Calculated properties

compound; system; theory; remark; result
Cd/1T-PtSe2 monolayer with one upper-face Se monovacancy (one Cd atom, no substrate); -; RPBE on r2SCAN+rVV10 geometries; the same calculation in r2SCAN+rVV10 missed its lab check; "binding energy (at its deepest site, against the free atom, positive if bound) 0.09 eV; energy relative to the free atom (at the transition state for passing through) 1.46 eV; energy relative to an adatom on the pristine sheet (at its deepest site) -0.50 eV; energy relative to an adatom on the pristine sheet (at the transition state for passing through) 1.05 eV"
the aqueous cleavage of the Si-N bond of Si(OH)3-N(SiH3)2 (a cluster model of silicon nitride) by F⁻ with NH4⁺; 3 further explicit waters, etchant at 1 mol/L, its parts already together, associative path; r2SCAN-D4/SMD//B3LYP-D4; "this method missed its lab check; ωB97M-V's Si-N barriers are far below those from measured etch rates"; "Gibbs energy barrier at 25 °C (largest rise from the reactants or any minimum reached first) 48.8 kJ/mol; log10 of the Eyring rate per bond in s⁻¹ (25 °C, 1 mol/L of preassociated etchant) 4.2"
gas-phase dissociative ionization e⁻ + HfCl4(PMe3) → HfCl3(PMe3) + Cl⁺ + 2 e⁻; -; r2SCAN-D4//ωB97X-D3(BJ); not checked against measurements; thermochemical threshold energy at 0 K 18.08 eV
H-loss channel giving CH2FCHCH⁻ in DEA to gaseous CH2FCH=CH2; parent molecule: 3-fluoropropene; ωB97M-V//ωB97X-D3(BJ); not checked against measurements; thermochemical threshold energy at 0 K 3.51 eV
α-cristobalite SiO2(101) with 4.9 single silanols per nm²; "reaction O-Mo(NMe2)3* + H2O → O-Mo(NMe2)2(OH)* + HNMe2 (co-reactant's ligand exchange; following O-H* + Mo(NMe2)4 → O-Mo(NMe2)3* + HNMe2; the grafted Mo is bonded to one O of the surface), 1.63 nm² cell"; HSE06-D3(BJ)//r2SCAN+rVV10; not checked against measurements; "adsorption energy before reaction (negative if bound) -0.61 eV; reaction energy (from the separated reactants to the separated products) 0.20 eV"
TiCl3⁻ formation through loss of neutral O2CH in DEA to gaseous TiCl3(O2CH); -; PBE0-D3(BJ)//ωB97X-D3(BJ); not checked against measurements; thermochemical threshold energy at 0 K 1.76 eV
InGaZnO4 quenched into the amorphous state at 3 K ps⁻¹; "Zn atom (bonded to 5 O; 3.84 Å from the defect) at an O vacancy holding one H (charge +1; as H on metal; the missing O was bonded to 1 In, 1 Ga and 2 Zn; nearest metals Zn at 1.7 Å, Zn at 1.8 Å, Ga at 2.1 Å, In at 3.0 Å and Zn at 3.2 Å)"; HSE06 on r2SCAN geometries; "such values missed their lab check; a learned potential made the glass; includes a lasting rearrangement of the glass"; quadrupole coupling C_Q of ⁶⁷Zn 12.6 MHz
elementary step *AlF + *H → *Al + *HF over Ir(111); -; RPBE//rev-vdW-DF2; "a lower minimum lies just before the saddle; no saddle was found on the path; the top lies below the separated reactants or products"; energy of the proposed path's top above the separately adsorbed reactants 2.33 eV
S adsorbed on clean Al(111), coverage 10.9 nm⁻²; removal of one surface atom as Al(g), 0.83 nm² surface cell; RPBE//r2SCAN+rVV10; "not checked against measurements; a rebuilt layer, which a real surface needn't reach; an upper bound"; removal energy (at the easiest site found, with any ligands taken from the surface) 3.75 eV
O vacancy that has trapped two H in amorphous In–Ga–Zn oxide of composition In:Ga:Zn = 3:2:1; -; HSE06 (relaxed in HSE06); "a learned potential made the glass; not checked against measurements; in r2SCAN it would probably ionise first at some sites"; "standard deviation over sites of the lowest single-hop barrier (charge 0, H moves among the metals) 0.33 eV; standard deviation over sites of the lowest single-hop barrier (charge 0, from two H on metals to one H on metal and a hydroxyl) 0.49 eV"
beta-Si3N4; (C(Si) + Mg(Si)) complex, charge state -2; r2SCAN; -; "Bader charge of Si (one atom 3.8 Å from the defect's centre) 3.08 e; Bader charge of Si (one atom 4.2 Å from the defect's centre) 3.07 e"
the gas-phase dissociation RuBr⁻ → Ru⁻ + Br; -; ωB97M-V//ωB97X-D3(BJ); "not checked against measurements; includes a large, rough spin-orbit shift; an atom's spin-orbit lowering may be too small"; dissociation energy at 0 K 3.72 eV